Computed values

## altaite (lead(II) telluride), under uniaxial strain of -2.4% in the [001] direction
RPBE results
calculated E_g: 0.64 eV
experimental value: unstrained PbTe (Fm-3m): band gap = 0.3 eV (approximate)

## CaNTe3 in R-3, No. 148
PBE+D3(BJ) results
calculated E_g: 0.00 eV

## CdSSe4 in Pmn21, +1.6% uniaxial strain along [100], other dimensions held
HSE06@PBE results
calculated E_g: 1.33 eV

## TiSi2O6 in C222, -1% biaxial strain in the (001) plane
r²SCAN0 results
calculated E_g: 6.95 eV